{"compound": "GaAlSb₂", "space_group": "P4̄m2, tetragonal", "system": "electrons as charge carriers", "method": "HSE06 + SOC", "maximum power factor per unit relaxation time (PF/τ) for Seebeck magnitudes ≥ 100 μV/K at 300 K [×10¹⁰ W/(m K² s)]": 3.4, "maximum power factor per unit relaxation time (PF/τ) for Seebeck magnitudes ≥ 100 μV/K at 600 K [×10¹⁰ W/(m K² s)]": 17, "maximum power factor per unit relaxation time (PF/τ) for Seebeck magnitudes ≥ 100 μV/K at 900 K [×10¹⁰ W/(m K² s)]": 66}
{"compound": "Sc6SeO12", "space_group": "R-3", "system": "at 300 K", "method": "r2SCAN", "κ_L,a [W m-1 K-1]": 5.9, "lattice contribution to the b-axis thermal conductivity [W m-1 K-1]": 5.9, "κ_L,c [W m-1 K-1]": 7.7}
{"compound": "BaAs₂P", "space_group": "C2/m, monoclinic", "system": "hole-type charge carriers", "method": "HSE06 + SOC", "S at carrier concentration 1e+18 cm⁻³ and T = 600 K [μV K⁻¹]": 561, "S at carrier concentration 1e+19 cm⁻³ and T = 600 K [μV K⁻¹]": 364, "S at carrier concentration 1e+20 cm⁻³ and T = 600 K [μV K⁻¹]": 179, "S at carrier concentration 1e+21 cm⁻³ and T = 600 K [μV K⁻¹]": 76}
{"compound": "Sn₄(C₂O₄)(PO₄)₂", "space_group": "P2₁/c, monoclinic", "method": "r2SCAN", "volume per atom [Å^3/atom]": 15}